Calculations on Pb3Se2Te [No. 15] with PBEsol0 yield a calculated smallest direct gap of 1.451 eV.
Calculations on CuSe [No. 59] (at the lattice parameters of CuTe) with rVV10 yield a D(E) averaged from about 0.2 eV below to about 0.2 eV above EF of 0.743 states/eV per atom.
With DFT (LDA), we obtain for HfAuSn [F-43m] a D(E) averaged from about 0.2 eV below to about 0.2 eV above EF of 0.746 states/eV per atom, a Fermi-surface average of vF of 4.169 10⁵ m/s, an isotropic shear modulus μ (Hill approximation) of 26.53 GPa, a polycrystalline Young's modulus (Hill) of 74.77 GPa, an elastic tensor component C11 of 164.4 GPa and an elastic tensor component C12 of 123.1 GPa.
With DFT-HSE06, we obtain for hcp Ru [P63/mmc] (-1.5% uniaxial strain along [11-20]) a D(E) averaged from about 0.2 eV below to about 0.2 eV above EF of 0.620 states/eV per atom, a Fermi-surface average of vF of 8.300 10⁵ m/s and a uniaxial stress (tension positive) of -9.764 GPa.
With DFT-r2SCAN, we obtain for TiNi4Au [No. 216] a min. optical phonon freq. at Γ (imag. as negative) of 114.8 cm^-1.
Calculations on KAuTe [No. 216] with PET-MAD-S 1.6 (machine-learned potential) (remark: without LO-TO splitting) yield a highest optical phonon frequency at Γ of 161 cm^-1.
With DFT-HSE06, we obtain for BaCu [Cmcm] (remark: doubtful: it relaxed to a cell whose proportions differ from the given one's by over 8%) an atomic volume of 36 Å^3/atom.
Calculations on Pt7Au [No. 225] with DFT-PBEsol yield a bulk modulus B of 272 GPa.